First-principles data

formula, space group, case, theory, remark, result
cubic perovskite TiSrO3, -, Co at the Sr position, hybrid DFT (HSE06), a charge may not be stable; this method missed its lab check, q_max (stable charge states) 3 e
adsorbate-free Ir (111) facet, -, "C atom (in CH3; bonded to 3 H, and to Ir of the surface) of the adsorbed product of the step AlMe2(OiPr) → AlMe(OiPr)* + Me*, surface coverage 0.98 nm⁻²", RPBE ΔSCF on r2SCAN+rVV10 geometries, not checked against measurements; the product may have lower forms, "C 1s CLS (reference: C bonded to 3 H and Al in gas-phase Al(CH3)2(OiPr), work function φ of the adsorbate-free surface added) -1.41 eV"
Ge4Se3S, "P-1, no. 2", "interstitial Ru atom, chemically ordered alloy, elemental reservoirs (Δμ_i = 0 for all species)", rev-vdW-DF2 with HSE06 band edges, a lower state may be missing; not checked against measurements, defect formation energy E^f for a mid-gap Fermi level 1.36 eV; most stable charge state with the Fermi level at midgap 0.00 e
"H-adsorbed Nb(110) (θ = 3.3 H/nm², initially adsorbate-free surface)", -, "periodic surface cell, 0.92 nm² in area", r2SCAN+rVV10, from a provisional projection, "⟨ICOHP⟩ of H–Nb bonds, added H bound to 3 Nb -1.65 eV; ICOBI bond index of the H–Nb bonds, averaged over added H with Nb coordination number 3 0.25"